First-principles data

With SevenNet-0 (machine-learned potential), we obtain for an In_{Sn} center (site 1 of 2) in MgZnSn2As4 [I-4, No. 82] (1 in every 10 substituted) a substitution energy of 0.0 eV.
With r2SCAN, we obtain for an As_{O} center in Ba2ZrSnO6 [Fm-3m, No. 225] (1 in every 24 substituted) a substitution energy of 8.6 eV.